With hybrid DFT (HSE06), we obtain for a (100)-oriented surface of monoclinic C₈H₁₀Cl₂MnN₄O₂ (C2/c, monoclinic) (H termination above C, from the bulk band edges) an ionization potential of 5.41 eV. With DFT (r2SCAN), we obtain for a (111̄)-oriented surface of monoclinic RuGaO₄ (P2₁/c, monoclinic) (O termination above GaRuO₂, from the bulk band edges) an ionization potential of 6.90 eV. With r2SCAN+U, we obtain for a (100)-oriented surface of orthorhombic Ti₂GdO₅ (Pbam, orthorhombic) (2 O termination above Gd, from the bulk band edges) an ionization potential of 3.46 eV. Calculations on a (0001)-oriented surface of rhombohedral RuMgLa₂O₆ (R3̄, rhombohedral) (a half layer of Mg termination above LaO₃, from the bulk band edges) with DFT (r2SCAN) yield an ionization potential of 2.86 eV.